DFT results

1. MoZr₂TiN₄ (molybdenum zirconium titanium nitride) (Pmm2, No. 25): DFT-r2SCAN theoretical density 7.250 g/cm3, avg. NN distance rNN 2.178 Å, length of lattice vector a 3.129 Å, unit-cell edge length b 4.464 Å, lattice parameter c 6.269 Å, average distance from the Mo site to its 6 nearest neighbors 2.224 Å
2. MgCd₂ZnTe₄ (magnesium cadmium zinc telluride) (P-42m, No. 111): DFT-r2SCAN theoretical density 5.169 g/cm3, avg. NN distance rNN 2.728 Å, length of lattice vector a 6.430 Å, lattice parameter c 6.409 Å, average distance from the Te site to its 4 nearest neighbors 2.783 Å
3. In₃Al₂As₂P₃ (Imm2, No. 44): DFT-r2SCAN theoretical density 4.343 g/cm3, avg. NN distance rNN 2.492 Å, length of lattice vector a 4.100 Å, unit-cell edge length b 4.110 Å, lattice parameter c 29.09 Å, average distance from the P site to its 4 nearest neighbors 2.483 Å
4. Cs₂KOI (P4/mmm, No. 123): DFT-HSE06 theoretical density 3.949 g/cm3, avg. NN distance rNN 3.053 Å, length of lattice vector a 5.944 Å, lattice parameter c 5.330 Å, average distance d_avg from K to the 2 nearest atoms 2.665 Å, average distance d_avg from Cs to the 2 nearest atoms 2.972 Å
5. Pt₃Se₂ (platinum selenide) (R32, No. 155): DFT-r2SCAN theoretical density 13.12 g/cm3, avg. NN distance rNN 2.523 Å, length of lattice vector a 6.441 Å, lattice parameter c 7.857 Å, average distance from the Pt site to its 8 nearest neighbors 2.677 Å
6. HfTiCSb (P6₃mc, No. 186): DFT-r2SCAN theoretical density 9.260 g/cm3, avg. NN distance rNN 2.387 Å, length of lattice vector a 3.337 Å, lattice parameter c 13.40 Å, average distance from the Ti site to its 3 nearest neighbors 2.205 Å
7. La-In-Pb compound La₆InPb₃ (Pmm2, No. 25): DFT-PBEsol theoretical density 8.071 g/cm3, avg. NN distance rNN 3.249 Å, length of lattice vector a 5.002 Å, average distance from the Pb site to its 9 nearest neighbors 3.352 Å
8. CaI₂ (calcium diiodide) (P-62m, No. 189): DFT-r2SCAN theoretical density 4.620 g/cm3, avg. NN distance rNN 3.321 Å, length of lattice vector a 8.592 Å, lattice parameter c 4.956 Å, average distance from the Ca site to its 9 nearest neighbors 3.445 Å; vs observed: CaI2 (P-3m1): density = 3.96 g/cm³ (288 to 298 K)
9. SbN₂SeS (C2/m, No. 12): r2SCAN+D3(BJ) theoretical density 3.596 g/cm3, avg. NN distance rNN 2.038 Å, length of lattice vector a 19.90 Å, unit-cell edge length b 3.758 Å, lattice parameter c 6.559 Å, lattice angle β of the conventional cell 100.9 degrees
10. MgY₃N (magnesium yttrium nitride) (Pm-3m, No. 221): DFT-r2SCAN theoretical density 4.360 g/cm3, avg. NN distance rNN 2.642 Å, length of lattice vector a 4.880 Å, average distance from the N site to its 6 nearest neighbors 2.440 Å
11. TiMoInC (titanium molybdenum indium carbide) (P-6m2, No. 187): DFT-r2SCAN theoretical density 7.670 g/cm3, avg. NN distance rNN 2.328 Å, length of lattice vector a 3.105 Å, lattice parameter c 14.04 Å, average distance from the Mo site to its 3 nearest neighbors 2.133 Å
12. hexagonal trisodium phosphide: DFT-PBEsol theoretical density 1.813 g/cm3, avg. NN distance rNN 2.861 Å, length of lattice vector a 4.916 Å, lattice parameter c 8.750 Å, average distance from the P site to its 11 nearest neighbors 3.047 Å; vs observed: density = 1.74 g/cm³, a = 4.98, c = 8.8 Å (Na3As type)
13. BiTaO₄ (bismuth orthotantalate) (C2/c, No. 15): DFT-r2SCAN theoretical density 9.530 g/cm3, avg. NN distance rNN 1.994 Å, length of lattice vector a 7.106 Å, unit-cell edge length b 11.19 Å, lattice parameter c 5.042 Å, lattice angle β of the conventional cell 127.9 degrees; vs observed: BiTaO4 (phase not stated): density = 9.149 g/cm³ (from XRD lattice parameters)
14. Cd-Al compound Cd₂Al (P-62m, No. 189): DFT-PBEsol theoretical density 6.878 g/cm3, avg. NN distance rNN 2.839 Å, length of lattice vector a 8.613 Å, lattice parameter c 2.839 Å, Cd-site bond distance averaged over the first neighbor shell 3.108 Å
15. NiAl2 (Fm-3m): DFT-r2SCAN theoretical density 4.175 g/cm3, avg. NN distance rNN 2.441 Å, length of lattice vector a 5.638 Å, average distance from the Ni site to its 8 nearest neighbors 2.441 Å
16. pyrite-type PtSb2 (Pa-3), -2.25% biaxial strain in the (001) plane: DFT-r2SCAN theoretical density 10.96 g/cm3, avg. NN distance rNN 2.655 Å, minimum first-shell coordination distance d_min of Sb 2.655 Å, maximum first-shell bond length around antimony 2.782 Å, relative change in the (001) interplanar spacing 1.082 %; vs observed: unstrained PtSb2 (Pa-3): density = 10.964 g/cm³ (300 K)